When rutile TiO$_{2}$ with 2 Y_Ti and 1 V_O per 8-f.u. cell (lowest arrangement found, (110) film at 0% biaxial strain, space group Imm2, the ideal rutile cell's axes a ≤ b) is calculated with PBEsol on r2SCAN+rVV10 geometries (remark: not checked against measurements; for one orientation of the dopants), the mean Born effective charge of Ti along a is 5.16 e, the mean Born effective charge of Ti along b is 5.16 e, the mean Born effective charge of Ti along c is 5.91 e, the mean Born effective charge of Y along a is 4.06 e, the mean Born effective charge of Y along b is 4.06 e and the mean Born effective charge of Y along c is 4.74 e.
We ran PBEsol on r2SCAN+rVV10 geometries on perovskite SrTiO3 with 4 Ba for Sr in 8 formula units (one quasi-random cell, (111) film at +2% biaxial strain, space group Cc, pseudocubic axes a ≤ b ≤ c) (remark: not checked against measurements; for one orientation of the dopants) and found that its mean Born effective charge of Ti along a is 6.16 e, its mean Born effective charge of Ti along b is 6.18 e, its mean Born effective charge of Ti along c is 6.18 e, its mean Born effective charge of O along a is -2.95 e, its mean Born effective charge of O along b is -2.95 e and its mean Born effective charge of O along c is -2.95 e.
When a (100) superlattice of anatase TiO2 and ZrO2 (2 and 1 cation planes in turn, stress-free, space group C2/m, the ideal anatase cell's axes) is calculated with PBEsol on r2SCAN+rVV10 geometries (remark: not checked against measurements), the mean Born effective charge of Ti along a is 6.24 e, the mean Born effective charge of Ti along b is 6.28 e, the mean Born effective charge of Ti along c is 5.67 e, the mean Born effective charge of Zr along a is 6.19 e, the mean Born effective charge of Zr along b is 5.62 e and the mean Born effective charge of Zr along c is 5.23 e.
When perovskite CaTiO$_{3}$ with 2 Sc substituting for Ti and 1 O vacancy per 8 formula units (lowest arrangement found, stress-free, space group P1, pseudocubic axes a ≤ b ≤ c) is calculated with PBEsol on r2SCAN+rVV10 geometries (remark: not checked against measurements), the mean Born effective charge of Ti along a is 6.02 e, the mean Born effective charge of Ti along b is 6.09 e, the mean Born effective charge of Ti along c is 5.12 e, the mean Born effective charge of O along a is -2.82 e, the mean Born effective charge of O along b is -2.83 e and the mean Born effective charge of O along c is -2.64 e.